First-principles data

AgCuCdSnSe4 (I-4) | r2SCAN with spin–orbit coupling (remark: The undoped crystal's own electrons and holes change the coefficient by 10 μV/K or more up to 10¹⁹ per cm³ at 300 K, up to 10²⁰ at 600 K and up to 10²⁰ at 900 K, and the second set's often at heavier doping and lower temperature too. Those values, of which some even have their sign reversed, hang on the gap, and on giving electrons and holes the same relaxation time. r2SCAN usually makes a gap too narrow. HSE06 gives these bands a gap of 0.56 eV) | intrinsic carrier concentration at room temperature: 8.7e+17 per cm³ | intrinsic carrier concentration at 600 K: 4.8e+18 per cm³ | intrinsic carrier concentration at 900 K: 1.5e+19 per cm³
SrZn2P2 (P-3m1) | r2SCAN with spin–orbit coupling (remark: The undoped crystal's own electrons and holes change the coefficient by 10 μV/K or more up to 10¹⁸ per cm³ at 900 K, and the second set's often at heavier doping and lower temperature too. Those values hang on the gap, and on giving electrons and holes the same relaxation time. r2SCAN usually makes a gap too narrow. HSE06 gives these bands a gap of 1.45 eV) | intrinsic carrier concentration at 600 K: 1.9e+15 per cm³ | intrinsic carrier concentration at 900 K: 1.3e+17 per cm³